{"formula": "VRh5", "sg": "#65", "xc": "PBEsol", "remark": "without LO-TO splitting", "ω_max(Γ) [1/cm]": 273}
{"formula": "K2Au2ZrTe4", "sg": "#21", "xc": "SCAN+rVV10", "me* [mₑ]": 0.26}
{"formula": "TaMoN", "sg": "#129", "case": "magnesium-on-molybdenum substitution (MgMo), 1 of 8 replaced", "xc": "PBEsol", "DOS near EF (about ±0.4 eV) [states/eV per atom]": 0.344}
{"formula": "TiNb4(100) surface", "sg": "#12", "case": "13.4 Å thick", "xc": "r2SCAN+D3(BJ)-ATM", "electron work function [eV]": 3.63}
{"formula": "Ta2W3C5", "sg": "#8", "case": "molybdenum-on-tungsten substitution (MoW) (site 2 of 2), 1 of 9 replaced", "xc": "PBEsol", "DOS near EF (about ±0.4 eV) [states/eV per atom]": 0.494}
{"formula": "CaPd2Sb(001) surface", "sg": "#62", "case": "9.1 Å thick", "xc": "PBEsol", "γ_surf [J m⁻²]": 1.06}
{"formula": "Ti6Ag5Au3", "sg": "Amm2", "xc": "MACE-MPA-0 (machine-learned potential)", "Hill shear modulus [GPa]": 39.96, "Hill-averaged Young's modulus [GPa]": 108.4, "highest phonon frequency at q = 0 for the cell used in the calculation [1/cm]": 257.5, "mixing energy relative to Ti3Au4 and Ti3Ag4 in the I4/mmm structure [meV/atom]": -17.09, "Hill-averaged Poisson ratio": 0.356, "longitudinal acoustic velocity (polycrystalline average) [km s⁻¹]": 4.277}
{"formula": "Al3B3N3SbP2", "sg": "#157", "xc": "PBEsol", "ΔHf [eV per atom]": -0.60}
{"formula": "copper germanium sulfide (Cu2GeS3)", "sg": "#36", "xc": "PBEsol", "me* [mₑ]": 0.08}
{"formula": "Mg2Ir2Al", "sg": "#71", "xc": "PBEsol", "DOS near EF (about ±0.2 eV) [states/eV per atom]": 0.426}
{"formula": "Sr2Au3Ga6(10-10) surface", "sg": "#189", "case": "13.6 Å thick", "xc": "AM05", "electron work function [eV]": 3.01}
{"formula": "Li2Nb2Se3S(11-20) surface", "sg": "#156", "case": "5.2 Å thick", "xc": "HISS", "electron affinity [eV]": 4.23}